First-principles data

HSE06 run on Ag3SbS2TeSe [P1] finished: Ag3SbS2Se2–Ag3SbS2Te2 mixing energy (C2 endmembers as reference) = 2.952 meV/atom